{"formula": "uncovered (0001) face of ruthenium", "case": "surface Ru atom (bonded to 9 Ru, and to O and C of the adsorbate; level with the adsorbate-free surface's top heavy atom; one of 2 alike) beside reacted tricarbonyl(1,3-cyclohexadiene)ruthenium (split into C8H8O2Ru (on Ru) and CO (on Ru)), surface concentration Γ = 0.99 nm⁻²", "xc": "r2SCAN on r2SCAN+rVV10 geometries", "remark": "other products may be lower", "net Bader charge of the ruthenium atom in the ground state [e]": 0.18, "Bader charge of Ru with the core hole (hole charge included) [e]": -0.12}
{"formula": "bare RuAl(110)", "case": "surface Ru atom (bonded to H, 6 Al and 4 Ru, and to S of the adsorbate; 0.2 Å above the adsorbate-free surface's top heavy atom) beside reacted BuSH (split into C4H9S (on Ru) and H (on Ru)), coverage 1.00 per nm²", "xc": "r2SCAN on r2SCAN+rVV10 geometries", "remark": "other products may be lower", "net Bader charge of the ruthenium atom in the ground state [e]": -1.27, "Bader charge of Ru with the core hole (hole charge included) [e]": -1.21}
{"formula": "Ru_i in amorphous TiSi", "case": "relaxed from the largest voids, site-averaged", "xc": "r²SCAN", "remark": "a learned potential made the glass", "net atomic charge of Ru from Bader analysis, saddle point of the easiest hop [e]": -1.37, "atoms-in-molecules (AIM) volume of Ru at the saddle of the easiest diffusion jump [Å3]": 20.3, "magnetic moment on Ru at the transition state for the lowest-energy-barrier hop [Bohr magnetons]": 0.0, "nearest-neighbor distance of Ru at the saddle point of the lowest-barrier hop [Å]": 2.30}
{"formula": "Ru_i in amorphous TaC", "case": "relaxed from the largest voids, site-averaged", "xc": "r²SCAN", "remark": "a learned potential made the glass", "net atomic charge of Ru from Bader analysis, saddle point of the easiest hop [e]": -0.09, "atoms-in-molecules (AIM) volume of Ru at the saddle of the easiest diffusion jump [Å3]": 16.2, "magnetic moment on Ru at the transition state for the lowest-energy-barrier hop [Bohr magnetons]": 0.1, "nearest-neighbor distance of Ru at the saddle point of the lowest-barrier hop [Å]": 2.08}
{"formula": "an extra Ru atom in amorphous Ti38B25N37", "case": "relaxed from the largest voids, mean over sites", "xc": "r²SCAN", "remark": "a learned potential made the glass", "net atomic charge of Ru from Bader analysis, saddle point of the easiest hop [e]": -0.20, "atoms-in-molecules (AIM) volume of Ru at the saddle of the easiest diffusion jump [Å3]": 17.3, "magnetic moment on Ru at the transition state for the lowest-energy-barrier hop [Bohr magnetons]": 0.1, "nearest-neighbor distance of Ru at the saddle point of the lowest-barrier hop [Å]": 2.04}
{"formula": "uncovered (110) face of molybdenum", "case": "Ru atom (bonded to 4 C, and to 4 Mo of the surface) of intact adsorbed RuCp2, surface concentration Γ = 0.89 nm⁻²", "xc": "r2SCAN on r2SCAN+rVV10 geometries", "remark": "partly dissociated, with a bond stretched by over 18%", "net Bader charge of the ruthenium atom in the ground state [e]": -0.11, "Bader charge of Ru with the core hole (hole charge included) [e]": -0.34, "increase in the adsorbate's Bader electron population with the core hole (an overestimate of the charge transfer)": 1.09}